Computed values

compound	symmetry	case	method	remark	result
MgZn4SeTe4	Imm2	+2.4% uniaxial strain along [001]	DFT (r2SCAN)	-	computed VBM–CBM gap 1.73 eV
Sn3Se4Te2	P3m1	-	r2SCAN+rVV10	doubtful: it includes the strain energy of another functional's geometry	ΔE_f -0.31 eV per atom